Simulation summary

* Ti2CH [R-3m]: r2SCAN calculated density 4.55 g/cc, energy relative to competing phases 39 meV/atom, cohesive energy 5.60 eV/atom, electronic density of states at the Fermi level N(EF) 0.56 per eV per atom
* NaTlSb2S4 [C2]: r²SCAN+rVV10 largest principal effective mass of holes 0.59 m₀, energy separation to the next band at the valence band maximum 1.48 eV, minimum CB to CB+1 separation ΔE_min around the CBM 0.18 eV, minimum VB1–VB2 splitting over states near the VBM 1.14 eV, m*_max (electrons and holes, all directions) 2.60 m₀
* Nb2MoO7 [I-4m2]: r2SCAN cell volume per atom 13.5 Å³/atom
* Be2PdS3 [Imm2]: r2SCAN magnetization M 0.00 μB per atom
* NaCaSb [Pnma]: r2SCAN conduction-band effective mass 0.68 m₀
* MoO3 (molybdenum trioxide) [P21/c]: r²SCAN+D4 formation enthalpy -2.10 eV/atom [expt.: MoO3 (orthorhombic MoO3 type, Pnma): formation enthalpy -180.3 kcal/mol, or -1.955 eV/atom (298 K)]
* TiNbC2 [P63/mmc]: PBEsol magnetization M 0.00 μB per atom
* Ti2ReB2 [P4/mbm]: r2SCAN calculated density 9.07 g/cc, energy relative to competing phases -45 meV/atom, cohesive energy 6.76 eV/atom, electronic density of states at the Fermi level N(EF) 0.21 per eV per atom